Zr2CN (space group #166), hafnium incorporated on the zirconium sublattice, 1/14 substitution by SevenNet-0 (machine-learned potential) → substitutional energy -0.25 eV
ZrSSe (space group #12), bromine incorporated on the sulfur sublattice, 1/12 substitution by PBE+D3(BJ) → substitutional energy 0.01 eV
LiRuN (space group #186), osmium incorporated on the ruthenium sublattice, +1.6% biaxial strain in the (0001) plane (indexed on the ordered cell), 1 in 8 by DFT-PBE (remark: doubtful: it includes the strain energy of another functional's geometry) → substitutional energy 0.56 eV
GaAl5As6 (space group #25), tin incorporated on the arsenic sublattice (site 2 of 4), 1/12 substitution by PET-OMAD-S (machine-learned potential) → substitutional energy 1.80 eV
rock-salt LiCl (space group Fm-3m), Pt substituting for Li, 1 in 16 by DFT-PBE (remark: doubtful: it includes the strain energy of another functional's geometry) → substitutional energy 5.82 eV
PtPdSi2 (space group P4mm), As substituting for Si (next to 4 Pd and 2 Pt), 1 in 16 by DFT-PBE → substitutional energy 1.14 eV
Mg2Ga3AlO8 (space group #44), germanium incorporated on the gallium sublattice (6-fold site), 1/6 substitution by DFT-PBE (remark: doubtful: it includes the strain energy of another functional's geometry) → substitutional energy 2.30 eV
InGa2AlO6 (space group #146), lead incorporated on the indium sublattice, 1/4 substitution by DFT (LDA) (remark: doubtful: it includes the strain energy of another functional's geometry) → substitutional energy 2.73 eV